DFT results

Compound; Space group; Case; expt.; Functional; Remark; Surface energy σ [J/m2]
6H-GaAs; P63mc; (11-21) surface; GaAs (F-43m): surface energy = 0.73 J/m² (single crystal, (110) face, indentation bend fracture); r2SCAN+rVV10; -; 0.92
Hf2 Mo3 Si1(10-10) slab; P63/mmc, no. 194; -; -; r²SCAN; -; 2.45
La1 N3 Nb2 O3 Sr1(001) slab; P1, no. 1; -; -; r²SCAN; -; 1.23
Al1 In1 Si4 Y4(310) slab; P4/m, no. 83; -; -; r²SCAN; -; 1.08
Tl3AsSe3; P213; (100) surface; -; r2SCAN+rVV10; -; 0.32
Sr5Sb2O2; Ima2; (100) surface; -; r2SCAN+rVV10; -; 0.62
ScWB4; P2/m; (21-2) surface; -; r²SCAN; -; 2.39
CrVO2(OH)2; Pmn21; (010) surface; -; r2SCAN+rVV10; may be polar; 1.19
cristobalite-like germanium diselenide(100) slab; I-42d, no. 122; -; -; r2SCAN+rVV10; -; 0.49
Mg1 N4 Si2 Zn1(101) slab; P21, no. 4; -; -; r²SCAN; may be polar; 2.33
RbSr2BiO5; Immm; (101) surface; -; r²SCAN; -; 0.74
Bi1 Co1 Th1(110) slab; F-43m, no. 216; nonmagnetic calculation; -; r²SCAN; -; 1.06
Au1 Ge2 Hf4 Ir9 Sb8 Zr6(15-1) slab; Cm, no. 8; -; -; r2SCAN+rVV10; may be polar; 1.99
In22 O32 Sn1 Zn1(211) slab; P-42m, no. 111; -; -; PBEsol; perhaps lowered by a distortion; 0.65
Cs2 Na1 O9 P3(201) slab; P213, no. 198; -; -; r²SCAN; -; 0.30
Hf1 Nb2 Sn1(102) slab; P42/mmc, no. 131; -; -; PBEsol; -; 1.84
Bi1 P1 Sn4 Te4(101) slab; Pnma, no. 62; -; -; r²SCAN; -; 0.19
Rh3 Ru1(10-14) slab; R-3m, no. 166; -; -; PBEsol; -; 2.54
Ca5Sm2Rh; R-3m; (01-18) surface; -; PBEsol; -; 0.63
Ag2CdGeS4; Pmn21; (120) surface; -; r²SCAN; perhaps lowered by a distortion; 0.25
zirconium nitride (ZrN); P63/mmc, no. 194; (10-10) face; -; r²SCAN; -; 2.09
Be4 Ge4 Hf3 Sc1(20-21) slab; P-6m2, no. 187; -; -; PBEsol; -; 1.85
Cs1 In2 K1 Sb8(101) slab; C2, no. 5; -; -; r2SCAN+rVV10; -; 0.50
Ag1 In1 Mg2 Se4(20-1) slab; Cm, no. 8; -; -; r2SCAN+rVV10; -; 0.51
Hf2 Os2 Pd1 Pt1 Sb4 Zr2(10-1) slab; C2, no. 5; -; -; r²SCAN; -; 1.91
AgCdAuGeTe4; I-4; (103) surface; -; r²SCAN; -; 0.29
lutetium dodecaboride (LuB12); Fm-3m, no. 225; (331) face; -; r²SCAN; -; 2.85
nitryl fluoride (NO2F); Aea2, no. 41; (100) face; -; r2SCAN+rVV10; perhaps lowered by a distortion; 0.04
Cu11 Ge1 S15 Zn3(001) slab; Cm, no. 8; -; -; r²SCAN; -; 0.52
Cs1 Cu3 S3(111) slab; Pm-3n, no. 223; -; -; r²SCAN; -; 0.37
Tl2ZnSiTe4; I-42m; (110) surface; -; r²SCAN; -; 0.15
MnCu3; Pm-3m; (221) surface; -; r²SCAN; -; 1.64